DFT results

adsorbed Ru(cyclo-CCHCHCHCHCH) on the (0001) facet of ruthenium by rev-vdW-DF2 → shortest bond from adsorbate Ru to surface Ru 2.34 Å, shortest adsorbate-to-substrate C–Ru bond distance 2.20 Å, intramolecular Ru–C bond length of the adsorbed species 2.00 Å, d_max(C-C) within the adsorbate 1.47 Å